Within r²SCAN, ScNb2MoC3H (R3m) is found to have a density of 6.84 g/cm³, an energy above competing phases of 60 meV/atom, a cohesive energy of 6.52 eV/atom and a states at Fermi level of 0.35 per eV per atom. cobalt sulfarsenide (Pbca) was studied in r²SCAN, where its energy of formation equals -0.46 eV per atom. Within full matrix elements in PBEsol, on HSE06's bands, the thulium magnesium silver arsenide TmMgAgAs2 (P3m1) (carriers: holes) is found to have a hole mobility from full matrix elements of 210 cm²/(V s). Within r2SCAN+DMFT at 600 K with a fixed double counting, CrGe5Te6Se (R3m) (double counting: fixed, bands: r2scan, kelvin: 600) (remark: with mostly assumed scattering) is found to have a paramagnet's power factor at 600 K by DMFT of 1.8 μW/(cm K²) and a paramagnet's electronic thermal conductivity at 600 K by DMFT of 9.2 W/(m K). Li2HgGeTe4 (I-42m) was studied in r²SCAN, where its net moment equals 0.00 μB per atom. Within r2SCAN+U, silver titanate (P63cm) is found to have a net moment of 0.00 μB per atom. Within PBEsol, with HSE06's band energies, Bi2OS2 (P4/nmm) (carriers: holes) is found to have an acoustic phonons' share of the holes' resistance, to the nearest 5% of 5 % and a holes' density-of-states mass on HSE06's bands of 1.43 mₑ. BeGaNS (Pca21) was studied in r²SCAN, where its electronic permittivity by r2SCAN equals 5.46. Within r²SCAN, Mg2Fe3Si3N8 (P1) is found to have a theoretical band gap of 0.00 eV. Within r²SCAN, gallium phosphide (P42/mnm) is found to have a net moment of 0.00 μB per atom. Within r²SCAN, the calcium aluminum zirconium nitride Ca2Al3Zr14N19 (P3m1) is found to have a least plasma energy over polarisations of 0.05 eV, a ratio of the second-greatest to the greatest of the three principal plasma energies of 1, a share of sunlight that a flat surface absorbs of 22 %, a transmittance of daylight through a film 10 nm thick of 83 %, a plasmonic quality −ε1/ε2 at 800 nm of 12.33 and a reflectance at 800 nm of 96 %. Within r²SCAN, the platinum aluminum oxide Pt5Al2O4 (R3m) is found to have an energy of formation of -1.56 eV per atom. Within r²SCAN, Na4WO5 (P-1) is found to have a density of 5.01 g/cm³, an energy above competing phases of -138 meV/atom and a cohesive energy of 4.83 eV/atom. Within r²SCAN, the barium palladium titanium oxide BaPd3Ti4O12 (I23) is found to have an energy of formation of -2.39 eV per atom. Within r²SCAN, CaTi2SnO6 (R3) is found to have a theoretical band gap of 1.70 eV. the niobium carbide NbC7 (P-43m) was studied in r²SCAN, where its energy of formation equals 1.39 eV per atom. strontium selenite (P21/m) was studied in r2SCAN+rVV10, where its energy of formation equals -2.11 eV per atom. In the lab, SrSeO3 (phase not stated) shows a formation enthalpy of -250.4 kcal/mol, or -2.172 eV/atom (298 K). Within Boltzmann equation in the hybrid HSE06, with Na's mass set to 62, sodium cuprate(III) (C2/m) (temperature: 300, mass of: Na, mass: 62.0) is found to have a share of the lattice thermal conductivity that is tunnelling between modes at 300 K by the Boltzmann equation in HSE06, with one element's mass changed of 2.30 %, a share of the heat-carrying phonons' scattering that is by four-phonon collisions at 300 K by the Boltzmann equation in HSE06, with one element's mass changed of 13.9 %, a free path beyond which half of the heat is carried at 300 K by the Boltzmann equation in HSE06, with one element's mass changed of 11.9 nm, a lattice thermal conductivity along a at 300 K by the Boltzmann equation in HSE06, with one element's mass changed of 4.21 W/(m K), a lattice thermal conductivity along b at 300 K by the Boltzmann equation in HSE06, with one element's mass changed of 28.34 W/(m K) and a lattice thermal conductivity along c at 300 K by the Boltzmann equation in HSE06, with one element's mass changed of 4.50 W/(m K). NaCa2Ga2N2F (I4/mmm) was studied in r²SCAN, where its net moment equals 0.00 μB per atom. InSb2S4Cl (C2/m) was studied in HSE, where its theoretical least direct gap equals 1.99 eV and its theoretical band gap with spin-orbit coupling equals 1.96 eV. Within r2SCAN+rVV10, a (213)-oriented surface of gallium tin bromide GaSn2Br5 (I4/mcm) is found to have a surface energy of 0.23 J/m². BeB2O4 (R-3) (temperature: 300) was studied in r²SCAN, where its lattice thermal conductivity in its best direction at 300 K by the Boltzmann equation in r2SCAN equals 129.03 W/(m K), its mean lattice thermal conductivity with one isotope of each element at 300 K by the Boltzmann equation in r2SCAN equals 98.94 W/(m K), its share of the heat-carrying phonons' scattering that is by four-phonon collisions at 300 K by the Boltzmann equation in r2SCAN equals 1.8 %, its free path beyond which half of the heat is carried at 300 K by the Boltzmann equation in r2SCAN equals 310.3 nm, its lattice thermal conductivity along a at 300 K by the Boltzmann equation in r2SCAN equals 81.20 W/(m K) and its lattice thermal conductivity along b at 300 K by the Boltzmann equation in r2SCAN equals 81.20 W/(m K). LaBi3Ge3Se3S9 (R3c) was studied in HSE, where its theoretical band gap equals 2.09 eV. vanadyl molybdate (P4/n) was studied in r2SCAN+U+rVV10, where its shear modulus equals 37 GPa and its Young's modulus equals 83 GPa.